r2SCAN gives Al7Ta4Th2(0001) surface (R-3m, #166) (slab: large) a r²SCAN adsorption energy of H of -0.39 eV. r2SCAN gives ZrNi2Sb (P63/mmc, #194) (elements: metals) (remark: another defect is cheaper) a formation energy of the most stable exchange antisite pair of 3.02 eV. r2SCAN predicts that NaTi3W2N6 (R-3m) has a G of 155 GPa and a Young modulus of 385 GPa. r2SCAN+rVV10 predicts that SiOTe (P21/c) has a G of 12 GPa and a Young modulus of 29 GPa. PBEsol gives Sc4As3Se (P-6m2, #187) a mean atomic volume of 20 Å³ per atom. r2SCAN predicts that Ti2Mo2C3As2 (P-3m1) has a ρ_calc of 7.03 g/cc, a cohesive energy (E_coh) of 5.94 eV per atom and a DOS at the Fermi level of 0.473 per eV per atom. r2SCAN+rVV10 predicts that Be2SrP2 (P-3m1, #164) has a ρ_calc of 3.22 g/cc, a formation energy ΔEcp relative to the most competing phases of 41 meV/atom and a cohesive energy (E_coh) of 4.17 eV per atom. r2SCAN+rVV10 gives SnS (P21/c, #14) (non-spin-polarized) a ρ_calc of 5.03 g/cc and a cohesive energy (E_coh) of 3.78 eV per atom. In experiments on SnS (Pnma), the cohesive energy is 682 kJ/mol, or 3.53 eV per atom (heats of formation). In experiments on SnS (orthorhombic, Pnma), the density is 5.22 g/cm³ (298 K).